DFT results

| compound | space group | case | experiment | functional | remark | result |
|---|---|---|---|---|---|---|
| orthorhombic MgTiGeO5 | Amm2 | +1.2% biaxial strain parallel to (010) | - | GGA-PBEsol | - | first-shell Mg bond distance (max.) 2.284 Å; out-of-plane strain normal to (010) -1.118 % |
| tetragonal BaSrPb2O6 | P4/mmm | - | - | GGA-PBE | doubtful: it includes the strain energy of another functional's geometry | ΔHf -1.6 eV per atom |
| orthorhombic Ni5AuSn2 | Amm2 | uniaxial [010] strain of -3% | - | GGA-PBEsol | - | avg. transverse strain εT 1.069 % |
| hexagonal ordered Ge1.5Si1.5N4 | P-6 | uniaxial [0001] strain of +3% | - | GGA-PBEsol | - | avg. transverse strain εT -0.594 % |
| monoclinic Nb2TiRe | P2/m | -2.4% biaxial strain parallel to (001) | - | PET-OMAD-S (machine-learned potential) | - | elastic strain energy 13.66 meV atom⁻¹; ⟨σ∥⟩ (tension positive) -5.634 GPa |
| beta-Sn3N4 | - | - | Sn3N4 (γ, spinel, Fd-3m): band gap 1.55 eV | MS2 | doubtful: the gap is so narrow that the bands may be crossed or inverted | calculated direct gap Eg,dir 0.040 eV |
| monoclinic ordered Ni2Ge0.25Si0.75 | Pm | uniaxial [001] strain of -3.6% | - | r²SCAN | - | calculated energy band gap 0.0 eV |
| cubic BaTiO3 | Pm-3m | - | - | r²SCAN | doubtful | directionally averaged hole effective mass (harmonic mean) 1.116 m₀ |
| WTi2VS8 | Cmm2 | +2.4% biaxial strain in the (001) plane | - | DFT-LDA | - | average volume per atom 18 A^3/atom |
| MgZn4Se5 | R3m | - | - | GGA-PBEsol | - | average volume per atom 23 A^3/atom |
| InGaAl2N4 | P3m1 | - | - | GGA-PBE | - | unit-cell edge length a 3.250 Å; unit-cell parameter c 10.67 Å; mass per unit volume 5.010 g/cc; average nearest-neighbour interatomic distance 1.943 Å; minimum distance from Al to its nearest neighbors 1.880 Å; first-shell Al bond distance (max.) 1.960 Å |
| LiHS | Ama2 | +6.75% shear strain between [001] and [010] | - | r²SCAN | - | wavenumber of the lowest-lying optical phonon at the Brillouin zone centre (negative if imaginary) 79.28 cm-1; ⟨ε∞⟩ 2.987; polarization-averaged long-wavelength refractive index 1.728 |
| Al2Se2ClBr | Pmm2 | - | - | PBEsol+D3(BJ) | without LO-TO splitting | highest-frequency Γ mode without LO–TO splitting 396 cm-1 |
| Ni2AuIn3 | Cccm | at 2.5 GPa | - | GGA-PBEsol | - | unit-cell edge length a 5.252 Å; b-axis lattice constant 9.368 Å; unit-cell parameter c 8.864 Å; mass per unit volume 10.03 g/cc; average nearest-neighbour interatomic distance 2.636 Å; minimum distance from Au to its nearest neighbors 2.626 Å |
| FeCo2NiB2 | Cm | - | - | PET-OMat-S (machine-learned potential) | - | average volume per atom 9 A^3/atom |
| monoclinic ordered MnS0.5Te0.5 | Pm | uniaxial [100] strain of +0.75% | - | GGA-PBE | doubtful: the gap is so narrow that the bands may be inverted | directionally averaged hole effective mass (harmonic mean) 0.512 m₀ |